FeB2 (Pnma) by r2SCAN → strongest Raman line 710 cm-1, strongest Raman line percent of area 31, strongest Raman line efficiency 19000 ×10⁻⁹ per cm per sr, total Raman efficiency 62000 ×10⁻⁹ per cm per sr, mean electronic permittivity 30.37
potassium antimonide KSb2 (C2/m) by r²SCAN+rVV10 and r²SCAN → strongest Raman line 136 cm-1, strongest Raman line percent of area 49, strongest Raman line efficiency 92000 ×10⁻⁹ per cm per sr, total Raman efficiency 190000 ×10⁻⁹ per cm per sr, mean electronic permittivity 13.24
tin oxalate (C2/c) by r²SCAN+rVV10 and r²SCAN → strongest Raman line 108 cm-1, strongest Raman line percent of area 22, strongest Raman line efficiency 180 ×10⁻⁹ per cm per sr, total Raman efficiency 820 ×10⁻⁹ per cm per sr, mean electronic permittivity 3.38
gallium aluminum nitride GaAl7N8 (Cm) by r2SCAN → strongest Raman line 611 cm-1, strongest Raman line percent of area 19, strongest Raman line efficiency 23 ×10⁻⁹ per cm per sr, total Raman efficiency 120 ×10⁻⁹ per cm per sr, mean electronic permittivity 4.34